First-principles data

When Fe<sub>6</sub>Cu<sub>3</sub>PdIr<sub>2</sub> (P4/mmm, No. 123) is calculated with DFT (PBEsol), the net magnetic moment is 1.25 μB/atom. We ran DFT (PBEsol) on K<sub>3</sub>In<sub>2</sub>Br<sub>5</sub> (I4/mmm, No. 139) ((100) plane strained biaxially by -1.2%) and found that its energy relative to the unstrained cell is 1.000 meV/atom and its mean in-plane stress, positive in tension is -0.363 GPa. We ran DFT (PBEsol) on Ga4AlInN6 (Cmmm) (+1.6% uniaxial strain along [001]) and found that its energy relative to the unstrained cell is 1.812 meV/atom and its uniaxial stress, positive in tension is 3.605 GPa. When CoNi2Zn (P4/mmm) is calculated with DFT-LDA, the lowest optical phonon at the zone centre (negative if imaginary) is 177.2 cm⁻¹. When Ti<sub>4</sub>InPbN<sub>2</sub> (P-6m2, No. 187) ((0001) plane strained biaxially by -2.4%) is calculated with revTPSS, the density of states within about 0.2 eV of the Fermi level is 0.642 states/eV per atom. When CuCr<sub>4</sub>AlSe<sub>8</sub> (F-43m, No. 216) is calculated with DFT-LDA, the largest spin moment on one atom is 3.251 μB. When GeH<sub>3</sub>BCl<sub>5</sub>NSi (P2<sub>1</sub>/m, No. 11) (P = 3 GPa) is calculated with HSE12, the calculated smallest direct gap is 6.752 eV. We ran DD-r2SCANH on C<sub>10</sub>H<sub>4</sub>F<sub>3</sub>NO<sub>2</sub>S (P2<sub>1</sub>/c, No. 14) (P = 6 GPa) and found that its calculated band gap is 4.77 eV. We ran PBEsol+SOC on La2Lu2Ge2O (I4/mmm) and found that its density of states within about 0.2 eV of the Fermi level is 0.962 states/eV per atom. When ordered SnVS<sub>0.5</sub>Te<sub>3.5</sub> (P3m1, No. 156) is calculated with rev-vdW-DF2, the formation energy is -0.17 eV/atom. We ran r2SCAN meta-GGA on IrRhZnAl (P-43m, No. 215) and found that its density is 12.07 g/cm³, its mean distance to the nearest neighbour is 2.574 Å and its lattice constant a is 5.974 Å. We ran r2SCAN meta-GGA on Sr<sub>2</sub>BiSbO<sub>2</sub>S<sub>3</sub> (P1, No. 1) and found that its lattice constant a is 3.942 Å, its lattice constant b is 6.827 Å, its lattice constant c is 8.170 Å, its density is 5.212 g/cm³ and its mean distance to the nearest neighbour is 2.365 Å. We ran HSE06 hybrid DFT on Zn<sub>2</sub>SeO (P-4m2, No. 115) and found that its density is 5.633 g/cm³, its mean distance to the nearest neighbour is 2.184 Å, its lattice constant a is 3.727 Å, its lattice constant c is 9.579 Å and its mean distance from the O site to its 4 nearest neighbours is 2.051 Å. We ran HSE06 hybrid DFT on Lu<sub>2</sub>CN<sub>2</sub>O<sub>2</sub> (P-3m1, No. 164) and found that its calculated smallest direct gap is 5.218 eV. We ran DFT (PBEsol) on ZrTl<sub>2</sub> (I4<sub>1</sub>/amd, No. 141) and found that its density of states within about 0.4 eV of the Fermi level is 0.445 states/eV per atom. When NaCdPS<sub>4</sub> (I-4, No. 82) is calculated with SevenNet-0 (machine-learned potential), the elastic constant C44 is 3.93 GPa, the Poisson's ratio (Hill average) is 0.411, the longitudinal speed of sound in a polycrystal is 3.276 km/s, the transverse speed of sound in a polycrystal is 1.274 km/s and the elastic Debye temperature is 142.6 K. When NbMoCr<sub>3</sub>C<sub>2</sub> (Cm, No. 8) (uniaxial strain ε = +1% along [001]) is calculated with PET-MAD-S 1.6 (machine-learned potential), the volume is 10.9 Å³/atom. We ran DFT (PBEsol) on K<sub>5</sub>AgAs<sub>2</sub> (R-3m, No. 166) and found that its elastic constant C33 is 46.63 GPa, its elastic constant C44 is 4.10 GPa, its Poisson's ratio (Hill average) is 0.318, its longitudinal speed of sound in a polycrystal is 3.150 km/s, its transverse speed of sound in a polycrystal is 1.629 km/s and its elastic Debye temperature is 171.6 K. When Li<sub>2</sub>SiSeO<sub>6</sub> (R3, No. 146) is calculated with MS2, the calculated smallest direct gap is 3.975 eV. When Hf<sub>3</sub>S<sub>4</sub>Te<sub>2</sub> (P-3m1, No. 164) is calculated with HSE06+D3(BJ), the density of states within about 0.2 eV of the Fermi level is 0.114 states/eV per atom. We ran SevenNet-0 (machine-learned potential) on SrTe<sub>3</sub> (P-42<sub>1</sub>m, No. 113) (remark: doubtful; without LO-TO splitting) and found that its highest zone-center phonon frequency is 95 cm-1. When CdMnSe<sub>2</sub> (Cm, No. 8) ((001) plane strained biaxially by -1.6%) is calculated with mBJ (remark: doubtful), the hole mass (harmonic mean over directions) is 0.660 m_e. When ScB<sub>3</sub>N<sub>4</sub> (Amm2, No. 38) (Imm2 ordered phase) is calculated with OFR2, the median energy of the optical transitions is 5.547 eV. When MgHg<sub>2</sub>Zn<sub>3</sub>Te<sub>6</sub> (Pmm2, No. 25) is calculated with r2SCAN meta-GGA, the calculated smallest direct gap is 0.919 eV. We ran HSE06 hybrid DFT on ordered Zn<sub>0.75</sub>Hg<sub>0.25</sub>Se (Fmm2, No. 42) (Aem2 ordered phase) and found that its energy relative to the Pmm2 order is -2.676 meV/atom. We ran HSE06 hybrid DFT on ordered Zr<sub>0.5</sub>Ti<sub>0.5</sub>GeO<sub>4</sub> (I-4, No. 82) ((001) plane strained biaxially by -1.2%) and found that its calculated band gap is 4.51 eV. When SnWS<sub>2</sub>Se<sub>2</sub> (C2/m, No. 12) is calculated with r2SCAN+rVV10, the lattice constant a is 13.27 Å, the lattice constant b is 3.504 Å, the lattice constant c is 6.645 Å, the density is 6.277 g/cm³, the mean distance to the nearest neighbour is 2.501 Å and the β of the conventional cell is 116.0 °. We ran r2SCAN meta-GGA on FeMn<sub>2</sub>Si<sub>2</sub> (Immm, No. 71) (in the unit cell of FeTi<sub>2</sub>Si<sub>2</sub>) and found that its bulk modulus is 59 GPa. When Cr<sub>7</sub>Ir (P4/mmm, No. 123) is calculated with SevenNet-0 (machine-learned potential), the volume is 12.0 Å³/atom. We ran PET-OMat-S (machine-learned potential) on Co<sub>4</sub>Al<sub>3</sub>Si (R3, No. 146) (+5.4% shear deformation between [1-100] and [0001]) and found that its energy relative to the unstrained cell is 8.951 meV/atom and its shear stress is 4.544 GPa. We ran MACE-MPA-0 (machine-learned potential) on Ti<sub>2</sub>TaV<sub>3</sub>C<sub>4</sub> (P-3m1, No. 164) and found that its volume is 11.8 Å³/atom. We ran r2SCAN meta-GGA on AgAu<sub>5</sub>P (P4/mmm, No. 123) (in the unit cell of MgAu<sub>5</sub>P) and found that its density of states within about 0.2 eV of the Fermi level is 0.328 states/eV per atom.